Computed values

| formula | space group | system | functional | remark | result |
|---|---|---|---|---|---|
| ZrTaCoSi2 | I-4m2 | -1% biaxial strain in the (001) plane | PET-OMat-S (machine-learned potential) | - | energy relative to the unstrained cell 2.866 meV/atom; mean in-plane stress, positive in tension -3.034 GPa |
| Ni3Pd | Pmmn | - | MEAM (force field) | without LO-TO splitting | highest zone-center phonon frequency 267 cm⁻¹ |
| SrCaFeNbO6 | F-43m | - | WC | - | density of states within about 0.2 eV of the Fermi level 0.408 states/eV per atom; spin polarisation near the Fermi level -98.76 %; largest spin moment on one atom 0.956 μB |
| Cu2ClF | P4/mmm | - | SevenNet-l3i5 (machine-learned potential) | doubtful: it relaxed to a cell whose proportions differ from the given one's by over 8% | elastic constant C11 21.16 GPa; elastic constant C12 23.94 GPa; elastic constant C13 54.92 GPa; elastic constant C33 227.3 GPa; elastic constant C44 -3.94 GPa |